Computed values

Compound & Symmetry & System & Theory & Remark & Result \\
\hline
electron-impact ion-pair formation from gas-phase ZnH(CF3) giving Zn(CF3)⁺ and H⁻ & - & - & B2GP-PLYP-D3(BJ)//ωB97X-D3(BJ) & not checked against measurements & thermodynamic energy threshold E_thr at 0 K 10.97 eV \\
amorphous Ga-Zn-O with Ga:Zn = 1:2 & - & O atom (neighbours Ga at 1.83 Å (which has 4 O), Zn at 1.90 Å (5 O), Zn at 1.94 Å (4 O); 2.51 Å from the defect) at interstitial H (charge 0; as H on metal; nearest metals Zn at 1.7 Å, Zn at 1.9 Å, Zn at 2.9 Å, Zn at 3.0 Å and Ga at 3.1 Å) & HSE06 on r2SCAN geometries & a learned potential made the glass; this form is never the stable one in HSE06 & isotropic ¹⁷O hyperfine constant a_iso -31.0 MHz; principal ¹⁷O HFCC (smallest in magnitude) 3.0 MHz; intermediate-magnitude principal value of the ¹⁷O hyperfine tensor 3.0 MHz; ¹⁷O hyperfine principal value (largest in magnitude) -98.0 MHz \\
ZrO2 in the tetragonal P42/nmc structure with Mg replacing 3.12% of the cations, charge-balanced by vacancies on 1.56% of the O sites & - & in-plane lattice fixed to the polar phase's (111) plane at +1% biaxial strain, most stable orientation of this phase, one Zr31MgO63 special quasirandom structure & DFT (LDA) & the same calculation in r2SCAN+rVV10 missed its lab check & energy above the polar Pca2_1 film 1.1 meV per formula unit \\
bare Cu(100) surface & - & reaction MoO2Cl2 → MoO2Cl* + Cl* (dissociative adsorption), cell cross-section 1.01 nm² parallel to the surface & rev-vdW-DF2//r2SCAN+rVV10 & not checked against measurements & pre-reaction adsorption energy, negative when bound -1.40 eV; energy of reaction, from isolated reactants to product -1.45 eV; product energy referenced to the separated reactants, at the energetically preferred site found -1.70 eV \\
gaseous Me2SO2⁺ & - & doublet, cation of: dimethyl sulfone & ωB97X-D3(BJ) & - & vibrational zero-point energy 2.264 eV \\
180° domain wall on (010) in polar orthorhombic (Pca21) ZrO2 & - & with the tetragonal pattern reversed and the polar layers in register, which is locally Pbca, strained across the polar axis by +3% along a and 0% along b & LDA on r2SCAN+rVV10 geometries & not checked against measurements & wall energy -13 mJ/m²; barrier per unit wall area for the whole wall to advance one step, oxygen through the cation plane 176.7 mJ/m² \\
2H-MoSe2 (monolayer, free-standing), defect: CO_Se & - & - & r2SCAN+rVV10 & a lower bound, as the guest's own compounds aren't counted; not checked against measurements & formation energy of the neutral defect under Mo-rich conditions, with C from graphite and O from O2 gas -0.18 eV; formation energy of the neutral defect under Se-rich conditions, with C from graphite and O from O2 gas 0.84 eV \\
gaseous hafnium tetraiodide (HfI4) & - & I atom (bonded to Hf; one of 4 alike), isolated gas-phase molecule & r2SCAN on r2SCAN+rVV10 geometries & - & Q_Bader of I (ground state) -0.48 e; final-state Bader charge of I, including the core-hole charge 0.16 e \\
(10-14) MgCl2 & - & reaction Mg* + 2 Cl* + 2 CH4(g) → Mg vacancy + Mg(CH3)2(g) + 2 HCl(g) at a top Mg atom (originally bonded to 5 Cl), simulation cell with a 1.56 nm² cross-section parallel to the surface & rev-vdW-DF2//r2SCAN+rVV10 & r2SCAN+rVV10 missed its lab check on which materials etch & overall energy of reaction per atom etched 7.46 eV \\
ZrAl & Cmcm, No. 63 & Al interstitial (Al(i)), lowest-energy non-dumbbell interstitial found, in an open site & r2SCAN + dilute-defect thermodynamics & not checked against measurements; uses lower magnetic states in which it wasn't relaxed & effective formation energy at 300 °C in the stoichiometric crystal 2.68 eV; E_f^eff (300 °C, 0.2 at.% excess Al) 2.00 eV; E_f^eff (300 °C, 0.2 at.% excess Zr) 3.37 eV \\
reaction Ru(dmbd)(CO)3(g) + 15 H2O(g) → Ru(s) + 9 CO2(g) + 20 H2(g) & - & dmbd: 2,3-dimethylbutadiene & ωB97M(2) with measured sublimation enthalpies & the same calculation in ωB97M-V missed its lab check & reaction enthalpy at 298 K 6.03 eV \\
OH-terminated α-cristobalite SiO2(101) bearing 4.9 single Si–OH groups per square nanometer & - & surface O atom (bonded to H and Si, and to Ta of the adsorbate; level with the adsorbate-free surface's top heavy atom) beside the adsorbed product of the step O-TaCl4* + BEt3 → O-TaEtCl3* + BEt2Cl (earlier: TaCl5 binds at O-H and loses Cl as HCl), 0.61 nm⁻² coverage & PBEsol ΔSCF on r2SCAN+rVV10 geometries & its lab check passed, but had no case like this; the product may have lower forms & O 1s binding energy (referenced to the vacuum level of the adsorbate-free surface, calibrated to one measured line) 538.98 eV; O 1s chemical shift referenced to the substrate's own O 1s line 1.04 eV \\
short-circuited capacitor of tetragonal P4mm PbTiO3(001) with Rh-terminated RhAl(001) electrodes & - & 17 cation planes with PbO outermost, RhAl (structure type CsCl) strained to the film's in-plane cell, sharp-interface monodomain model & PBEsol on r2SCAN+rVV10 geometries & the same calculation in HSE06 missed its lab check; the electrode is strained by up to 7.8% & φBn at the interface where P points from the electrode into the film 0.76 eV; Schottky barrier for electrons ΦBn (P toward the contact) 0.48 eV; hole Schottky barrier height with polarization pointing away from the interface 0.93 eV; Schottky barrier for holes ΦBp (P toward the contact) 1.22 eV \\
AlF3 surface species on a RuAl(100) slab with aluminum termination & - & - & optB88-vdW//rev-vdW-DF2 & the same calculation in rev-vdW-DF2 missed its lab check & adsorption energy E_ads (negative = bound) -2.79 eV; reaction energy of formation from solid aluminum, gaseous HF and gaseous H2 -6.85 eV \\
amorphous Si3N4 with 4.3 NH2 and 4.3 NH per nm² versus amorphous SiO2 with 4.1 OH per nm² & - & initial uptake of MoCl5 after the inhibitor bis(dimethylamino)dimethylsilane (100 Pa; a layer with a one-molecule gap in each cell wherever it stays), precursor at 10 Pa & transition-state theory on r2SCAN+rVV10 (no better than guessing on published processes) & this method missed its lab check on sticking probabilities; first steps on ideal surfaces, not a film's selectivity; one patch of a glass that a learned potential made; the slab has a lower form; this approach missed its lab check on selectivity & log10 of the uptake rate ratio of Si3N4 to SiO2 at 250 °C 4.9 \\
amorphous In-Ga oxide (In:Ga = 1:1) & - & Ga atom (bonded to 4 O; 3.70 Å from the defect) at interstitial H (charge -1; as H on metal; nearest metals Ga at 1.6 Å, Ga at 2.0 Å, Ga at 2.8 Å, In at 3.2 Å and In at 3.2 Å) & HSE06 on r2SCAN geometries & such values missed their lab check; a learned potential made the glass; usually not the lowest form at this charge & gallium-71 quadrupolar coupling C_Q 30.8 MHz \\
gas-phase ion-pair formation e⁻ + AsH2Me → AsH2⁻ + CH3⁺ + e⁻ & - & - & r2SCAN-D4//ωB97X-D3(BJ) & not checked against measurements & thermodynamic energy threshold E_thr at 0 K 11.43 eV \\
protonolysis reaction TiCl4 + HN(CH3)2 → Ti(N(CH3)2)Cl3 + HCl in the gas phase & - & - & transition-state theory with Eckart tunneling on PW6B95-D3(BJ)//ωB97X-D3(BJ) & the same calculation in ωB97M-V missed its lab check on rates & log10 k_HPL at 100 °C (k in cm³/molecule/s) -21.1; log10 k_HPL at 200 °C (k in cm³/molecule/s) -19.6; log10 k_HPL at 300 °C (k in cm³/molecule/s) -18.6; log10 k_HPL at 400 °C (k in cm³/molecule/s) -17.9 \\
tetragonal (P42/nmc) HfO2 co-doped with Al on 6.25% and Ti on 3.12% of the cation sites, with compensating vacancies on 1.56% of the O sites & - & zero stress, one Hf29Al2TiO63 special quasirandom structure (SQS) & HSE06 on r2SCAN+rVV10 geometries & not checked against measurements; the tetragonal cell is distorted, and is tetragonal only on average & calculated band gap Eg (counting any defect levels) 4.84 eV \\
dissociative electron attachment to gas-phase HfCl3(NH2) yielding Cl⁻ and HfCl2(NH2) & - & - & ωB97M-V//ωB97X-D3(BJ) & not checked against measurements & thermodynamic energy threshold E_thr at 0 K 1.70 eV \\
centrosymmetric orthorhombic (Pbcn) HfO2 with Ba dopants on 9.38% of the metal sites and dopant-compensating vacancies on 4.69% of the O sites & - & zero stress, one Hf29Ba3O61 special quasirandom structure (SQS) & r2SCAN+rVV10 & not checked against measurements; a more distorted form of the stress-free polar phase is lower & ΔE vs. Pca2_1 -0.1 meV per formula unit \\
free pair of neutral magnesium and lutetium atoms & - & lowest unrestricted SCF solution located & scalar-relativistic CCSD(T) & unlike r2SCAN's & N↑ − N↓ at 2 Å separation 3; N↑ − N↓ at 2.2 Å separation 3; N↑ − N↓ at 2.4 Å separation 1 \\
the reaction SiCl3CH2CHCH2* → CH2CHCH2* + SiCl3* on Si-terminated NiSi2(111) & - & - & r2SCAN+rVV10//rev-vdW-DF2 & the same calculation in rev-vdW-DF2 missed its lab check & activation barrier relative to the adsorbed reactant 1.51 eV; transition-state level on the energy profile, with the gas-phase reactant as zero 0.19 eV \\
diamond cubic Si & Fd-3m & Zn on Si's site, net spin 1 μB at charge -1 and 0 μB at charge -2 & DFT (r2SCAN) & this level is far from its measurements; such values missed their lab check & emission linewidth at 0 K for electron capture by the -1 charge state 0.10 eV \\